Calculated properties

crystal & space group & system & functional & remark & result \\
\hline
ordered Hf$_{0.5}$Zr$_{0.5}$O$_2$ & Pc, No. 7 & Ga–H complex (Ga$_{Hf}$–H$_{i}$), polar orthorhombic phase, Hf and Zr in alternate (001) planes, charge +1, spin 1/2, about C1 symmetry, nucleus: H with 1 O at 0.98 Å and 1 Zr at 2.42 Å, part of the defect, 3.43 Å from the atom with the most spin & r2SCAN on HSE06 geometries & a lower, rearranged state exists & ¹H isotropic hyperfine coupling constant -0.10 MHz; ¹H anisotropic hyperfine constant b (A∥ = a + 2b) 1.59 MHz; integrated spin magnetization in the atom's Voronoi volume 0.001 electrons \\
diamond cubic Si & Fd$\bar{3}$m, No. 227 & Bi–Si complex (Bi$_{Si}$–Si$_{i}$), most stable configuration of each charge state & HSE & - & lowest principal value of the elastic dipole tensor for q = -1, E$_F$ = E$_{VBM}$ (positive = expansive) 6.2 eV; intermediate principal value of the elastic dipole tensor (positive = expansive) for charge state -1, Fermi level at the VBM 6.8 eV; maximum principal elastic dipole, charge -1, E$_F$ − E$_{VBM}$ = 0 (positive for expansion) 31.2 eV \\
4H-SiC & P6$_3$mc, No. 186 & N–O complex (N$_{C}$–O$_{C}$), 4H polytype, charge -1, C1 symmetry, atom: the defect's N, with 3 Si as neighbours & r²SCAN & - & Einstein wavenumber ν̃_E in the stiffest direction with the remaining atoms held fixed 798 cm-1; Einstein-oscillator wavenumber ν̃_E for one atom vibrating along its second-stiffest axis in an otherwise rigid lattice 747 cm-1; ν̃_E (softest axis, all other atoms fixed) 462 cm-1 \\
Al-site-doped AlSb (F-43m) with 2.7×10²⁰ Be atoms per cm³ (1.56% of that sublattice) & - & neutral dopants in a periodic supercell, lattice constants fixed at the undoped r2SCAN+rVV10 values, without SOC & TASK on r2SCAN geometries & not checked against measurements & depth of the Fermi level below the VBM (pristine host, same hole density, compensating jellium) 0.115 eV \\
the reaction Al(C2H5)2F* → Al(C2H5)2* + F* on Al-terminated NiAl(100) & - & - & harmonic transition-state theory on RPBE//rev-vdW-DF2 & - & log₁₀ of the forward rate constant k$_f$ (s⁻¹) at 200 °C 9.6; log₁₀ of the forward rate constant k$_f$ (s⁻¹) at 300 °C 10.2; log₁₀ of the forward rate constant k$_f$ (s⁻¹) at 400 °C 10.7; log10 of the backward rate constant in site⁻¹ s⁻¹ at 300 °C and unit coverages 7.0; reactive sticking coefficient at 300 °C (log10) -0.1 \\
H transfer from adsorbed MoO(OH)Br$_2$ to the Mo/Si-terminated tetragonal MoSi$_2$(110) surface to give MoO$_2$Br$_2$* and H* & - & - & harmonic transition-state theory on optB88-vdW//rev-vdW-DF2 & the same calculation in rev-vdW-DF2 missed its lab check on barriers & log₁₀ of the forward rate constant k$_f$ (s⁻¹) at 200 °C 5.3; log₁₀ of the forward rate constant k$_f$ (s⁻¹) at 300 °C 6.6; log₁₀ of the forward rate constant k$_f$ (s⁻¹) at 400 °C 7.5; log10 of the backward rate constant in site⁻¹ s⁻¹ at 300 °C and unit coverages 5.4 \\
B4 ZnO with 8.33% S occupancy of the anion site & - & Zn$_{48}$O$_{44}$S$_4$ supercell, zero stress & HSE & the same calculation in r2SCAN+rVV10 missed its lab check & basal-plane high-frequency permittivity ε$_∞$,11, 3 ∥ c 3.90; ion-clamped dielectric constant parallel to c 4.02 \\
V_O–2H complex near the interface of SiO$_2$ on the polar GaN faces & - & 0.7 Å inside the a-SiO$_2$ layer, measured from interface 1 with the Ga-face (0001) of GaN & TASK & one site in one model; the same calculation in HSE06 missed its lab check & ε(+2/0) − E$_{VBM}$, GaN 1.10 eV \\
Pca2₁ Hf$_{0.5}$Zr$_{0.5}$O$_2$ with 6.25% Tb on cation sites, compensated by vacancies on 1.56% of O sites & - & zero stress, one Hf$_{15}$Zr$_{15}$Tb$_2$O$_{63}$ SQS supercell, coherent switching, oxygen moving across the cation planes, Pbcm pathway & HSE06 on r2SCAN+rVV10 geometries & 4f levels left out & theoretical energy gap (at the transition state) 4.88 eV \\
lone Al atom adsorbed on Cu(100) with both in-plane lattice constants expanded by 3% & - & - & GGA-PBEsol & not checked against measurements & lowest-barrier direction's hop activation energy 0.595 eV; adatom–substrate atom exchange barrier 0.431 eV \\
amorphous Ga-Zn mixed oxide with a molar Ga-to-Zn ratio of 2:1 & - & Zn atom (bonded to 4 O; to 5 O without the defect; 2.79 Å from the defect) at an O vacancy (charge +2; the missing O was bonded to 2 Ga and 1 Zn; nearest metals Ga at 2.1 Å, Zn at 2.1 Å, Ga at 2.5 Å, Zn at 2.8 Å and Ga at 3.1 Å) & HSE06 on r2SCAN geometries & such values missed their lab check; a learned potential made the glass; includes a lasting rearrangement of the glass & C_Q(⁶⁷Zn) 21.5 MHz \\
SiO2 on 4H-SiC(11-20) & - & Si atom (bonded to 4 O at 1.61 to 1.62 Å; 3.6 Å from the defect's centre; 3.3 Å into the amorphous SiO2 from the other interface) at interstitial C (charge 0; 4.7 Å into the amorphous SiO2 from the interface) in a stack & r2SCAN ΔSCF on HSE06 geometries & atoms' shifts narrowly missed their lab check; one small model of the interface; the frozen core made Si's shifts 12% too large in test molecules & ΔBE (Si 2p, same atom, with defect minus without) 0.07 eV \\
AlN & P63mc & N vacancy at the perfect basal screw dislocation, Burgers vector 1/3⟨11-20⟩, line along ⟨11-20⟩, core structure: shuffle set, in the middle of a six-membered ring, one defect per 12.4 Å of line & r²SCAN & this method missed its lab check in Si & segregation energy to the dislocation for charge state +1, sign chosen so that positive means attraction 1.28 eV; segregation energy to the dislocation for charge state +3, sign chosen so that positive means attraction 2.75 eV; segregation energy to the dislocation for charge state +2, sign chosen so that positive means attraction 1.83 eV; segregation energy to the dislocation for charge state 0, sign chosen so that positive means attraction 2.05 eV; segregation energy to the dislocation for charge state -1, sign chosen so that positive means attraction 3.08 eV; segregation energy to the dislocation for charge state -2, sign chosen so that positive means attraction 3.23 eV \\
amorphous 2:1:1 indium-gallium-zinc oxide & - & O atom (bonded to 3 In and 1 Zn; 2.80 Å from the defect) at an O vacancy with one H 2.6 Å away (charge -1; as H on metal; the missing O was bonded to 3 In; the metals nearest to the vacant site are In at 1.7 Å, In at 1.8 Å, In at 2.3 Å, In at 3.1 Å and Ga at 3.4 Å) & r²SCAN & such values missed their lab check; a learned potential made the glass; it may ionize in a larger cell; metals trap two of the electrons, and in HSE06 such forms are almost never as stable as charge +1; the sign means little, as η is near 1 & ¹⁷O quadrupole coupling C_Q (eQV_zz/h) -1.15 MHz; electric field gradient asymmetry parameter 0.94 \\
Ge–H bond oxidation in Ge(GeH$_3$)$_3$-H (Ge cluster model) by aqueous ClO⁻ & - & single-step oxidation in 1 M etchant, 3 extra water molecules treated explicitly & PBE0-D3(BJ)/SMD//B3LYP-D4 & this method missed its lab check; B3LYP-D4 and ωB97M-V disagree, so the saddle may be misplaced; only the oxidant's O transfer was searched, and its Cl transfer may be much faster; ωB97M-V's barriers for Ge and SiGe are far above those from measured etch rates & Gibbs energy of activation at 25 °C taken as the largest increase from the reactants or any preceding minimum 84.4 kJ mol⁻¹; log10 of the pseudo-first-order Eyring rate constant per bond in s⁻¹ at 25 °C and 1 mol/L etchant -2.0 \\
alpha-Al$_2$O$_3$ & R$\bar{3}$c, No. 167 & Si substitutional on Al (Si$_{Al}$), total magnetization (μB): 1 for q = 0, 0 for q = -1, metastable minimum for q = 0 & HISS & it has rearranged away from the named sites; one charge is never the lowest (negative U); such values missed their lab check & energy released on relaxing charge state 0 from the equilibrium geometry of charge state -1 to its own 2.11 eV; Huang–Rhys factor for lattice relaxation after the charge-state change -1 → 0, evaluated in charge state 0 33; effective vibrational energy ħΩ of the charge 0 state along the 0/-1 configuration coordinate 59 meV; energy released on relaxing charge state -1 from the equilibrium geometry of charge state 0 to its own 2.25 eV; Huang–Rhys factor for lattice relaxation after the charge-state change 0 → -1, evaluated in charge state -1 30; effective vibrational energy ħΩ of the charge -1 state along the 0/-1 configuration coordinate 70 meV \\
Se vacancy with added 2 F near the interface of amorphous Al2O3 on monolayer WSe2 & - & at a depth of 1.6 Å in single-layer WSe$_2$ from interface 1 & r2SCAN+rVV10 & one site in one model; the passivant doesn't stay bonded at the defect; not checked against measurements & binding energy (positive if bound) relative to 2 free F atoms (Fermi level at the CBM of monolayer WSe2) 10.14 eV \\
clean cubic TaN(100) in a distorted geometry & - & Ru atom (bonded to 7 C, and to Ta of the surface) of intact adsorbed Ru(EtCp)2, adsorption density 0.65 nm⁻² & r2SCAN ΔSCF on r2SCAN+rVV10 geometries & not checked against measurements; the thin slab distorts; the surface is metastable, as it has a lower form; a lower magnetic state wasn't used; partly dissociated, with a bond stretched by over 18%; the slab is probably too thin, so it may be 0.4 eV off; a bond of the surface opens; less sure for a transition metal in a compound & core-level Ru 3d5/2 binding-energy shift (relative to Ru bonded to 10 C in gaseous Ru(EtCp)2, after adding the adsorbate-free surface's work function) -2.67 eV; initial-state part of the Ru 3d5/2 shift (relative to Ru bonded to 10 C in gaseous Ru(EtCp)2, after adding the adsorbate-free surface's work function) -0.13 eV; final-state (screening) part of the Ru 3d5/2 shift (relative to Ru bonded to 10 C in gaseous Ru(EtCp)2, after adding the adsorbate-free surface's work function) -2.54 eV \\
gallium antimonide (GaSb) & F$\bar{4}$3m, No. 216 & Ga PKA, PKA bonded to 4 Sb, 144-atom supercell, T = 0 K, recoil about 3° off [111] and 3° from the direction to a bonded neighbor, impact parameter 0.1 Å with the Sb atom 2.6 Å ahead & r2SCAN molecular dynamics & not checked against measurements; the pseudopotentials are a few % off in the closest collision & TDE for any surviving defect 13.7 eV; threshold displacement energy for Frenkel pair formation (not necessarily involving the struck atom) 13.7 eV \\
amorphous In-Zn mixed oxide with a molar In-to-Zn ratio of 1:1 & - & O atom (neighbours Zn at 1.97 Å (which has 4 O), In at 2.07 Å (6 O), Zn at 2.08 Å (4 O), In at 2.31 Å (6 O)), pristine, quenched model 5, 1 eV broadening, energies calibrated against the measured ZnO peak & LAK with a full core hole on r2SCAN geometries & not checked against measurements; a learned potential made the glass & O K-edge XAS peak cross-section (1st of 2 peaks) 0.96 Mb; O K-edge absorption cross section at the 2nd of 2 peaks 0.89 Mb \\
monoclinic HfO$_2$ & P2$_1$/c, No. 14 & Ba–vacancy complex (Ba$_{Hf}$–V$_{O}$), at the O site with 3 Hf neighbors (average distance 2.08 Å), spin moment 0 μB in the +2 charge state and 1 μB in the +1 charge state & DD-r2SCAN & one charge is never the lowest (negative U); one vibration describes it poorly; such values missed their lab check & effective vibrational energy ħΩ of the charge +2 state along the +2/+1 configuration coordinate 56 meV; Huang–Rhys factor for lattice relaxation after the charge-state change +2 → +1, evaluated in charge state +1 140; effective vibrational energy ħΩ of the charge +1 state along the +2/+1 configuration coordinate 30 meV \\
antiferrodistortive SrTiO$_3$ & - & Ni substitutional on Ti (Ni$_{Ti}$), q = 0 & r²SCAN & such values missed their lab check & initial-state O 1s core-level binding energy shift relative to the pristine crystal, averaged over 3 atoms at 1.9 Å from the defect center (lower value of 2 inequivalent site types at that distance) 0.24 eV; average initial-state O 1s core-level shift (CLS, binding-energy scale) from pristine bulk for 3 atoms in the shell 1.9 Å from the defect center, higher in value of the shell's 2 environments 0.29 eV \\
bare Rh(111) & - & band of the skeletal bend at N bonded to two C and two Rh (mixed with the rock of CH3 bonded to N; symmetric Rh-N stretch of N bonded to two C and two Rh; one mode per cell) at the reacting site after the step SiMe3(NMe2) → SiMe3* + NMe2*, 1.0 nm² cell & r2SCAN+rVV10 & the product may have lower forms & contribution of the assigned motion to the band 50 % \\
titanium silicide (TiSi) & Pnma, No. 62 & Ru substitutional on Ti (Ru$_{Ti}$), rich limits from the elemental reference phases or the onset of spontaneous vacancy formation, neglecting secondary compound phases & RPBE on r2SCAN geometries & not checked against measurements & heat of solution of bulk ruthenium at the Ti-rich limit 1.41 eV; heat of solution of bulk ruthenium at the Si-rich limit -0.06 eV \\